1. ordered Mg₀.₅Zn₀.₅Pt (P4/mmm, no. 123): DFT (r2SCAN) net spin moment 0.0 μB per atom
2. PtZrSe₂S₂ (P-3m1, no. 164): r²SCAN+rVV10 net spin moment 0.0 μB per atom
3. cesium sodium tin oxide (CsNaSnO₃) (Cmcm, no. 63): r²SCAN+rVV10 net spin moment 0.0 μB per atom
4. lead tin fluoride (PbSnF₄) (P2₁/m, no. 11): DFT (r2SCAN) net spin moment 0.0 μB per atom
5. Cu₂Si₄O₉ (C2, no. 5): DFT (r2SCAN) net spin moment 0.0 μB per atom
6. sodium carbide (NaC₈) (P2/m, no. 10): r²SCAN+rVV10 net spin moment 0.0 μB per atom
7. Nb₂VCAs (Cmcm, no. 63): DFT (r2SCAN) net spin moment 0.0 μB per atom
8. ordered CoSeBr₀.₅Cl₀.₅ (Pmm2, no. 25): r²SCAN+rVV10 (remark: the magnetic order is undecided) net spin moment 0.0 μB per atom
9. P2S8 (Cc): r²SCAN+D4 net spin moment 0.0 μB per atom
10. AlB₃O₆ (P2₁, no. 4): r²SCAN+rVV10 net spin moment 0.0 μB per atom
11. Ta3B2As2 (P-6m2): DFT-PBE net spin moment 0.0 μB per atom
12. CuMnO₂(OH)₂ (Cm, no. 8): r²SCAN+rVV10 (remark: the magnetic order is undecided) net spin moment 0.2 μB per atom
13. Sr2MnOF5 (C2/m): r²SCAN+U (remark: the magnetic order is undecided) net spin moment 0.4 μB per atom
14. Th₃C₂N₃ (Cm, no. 8): DFT-PBE net spin moment 0.0 μB per atom
15. manganese rhodium antimonide (Mn₄RhSb₄) (P6₃/mmc, no. 194): DFT (r2SCAN) net spin moment 1.7 μB per atom
16. CsTaB2O6 (P-1): DFT (r2SCAN) net spin moment 0.0 μB per atom
17. osmium rhodium beryllium silicide (OsRhBeSi) (I4/mmm, no. 139): DFT (r2SCAN) net spin moment 0.0 μB per atom
18. scandium titanium silicide (Sc₂Ti₃Si₃) (P6₃/mcm, no. 193): DFT-PBE net spin moment 0.0 μB per atom
19. rubidium tantalum fluoride (RbTaF₅) (C2/c, no. 15): r²SCAN+rVV10 net spin moment 0.0 μB per atom
20. sodium cadmium arsenide (NaCdAs) (P6₃/mmc, no. 194): DFT (r2SCAN) net spin moment 0.0 μB per atom
21. EuTcH8 (I4mm): DFT (r2SCAN) net spin moment 0.6 μB per atom
22. lanthanum magnesium platinum germanide (La₄Mg₂PtGe₃) (Immm, no. 71): DFT-PBE net spin moment 0.0 μB per atom
23. manganese oxide (Mn₃O₅) (P-1, no. 2): r²SCAN+U (remark: the magnetic order is undecided) net spin moment 1.4 μB per atom
24. lithium lutetium oxide (LiLuO₂) (Cm, no. 8): DFT (r2SCAN) net spin moment 0.0 μB per atom
25. strontium manganese phosphide (SrMn₂P₂) (P-3m1, no. 164): DFT (r2SCAN) net spin moment 0.0 μB per atom
26. AuTeI (P2₁/c, no. 14): vdW-DF-cx net spin moment 0.0 μB per atom
27. Hf-Re compound Hf₅Re₂ (P6₃/mmc, no. 194): DFT (r2SCAN) net spin moment 0.0 μB per atom
28. MnCoB (Pmma): DFT (r2SCAN) net spin moment 0.0 μB per atom
29. cesium sodium tin selenide (CsNaSnSe₃) (Cmcm, no. 63): r²SCAN+rVV10 net spin moment 0.0 μB per atom
30. CsScF4 (P4/mmm): DFT-PBE net spin moment 0.0 μB per atom
31. CoGeAs (P2₁/c, no. 14): DFT (r2SCAN) (remark: the magnetic order is undecided) net spin moment 0.0 μB per atom
32. cobalt iron vanadium oxide (CoFe₃V₂O₁₀) (C2, no. 5): r²SCAN+U net spin moment 0.0 μB per atom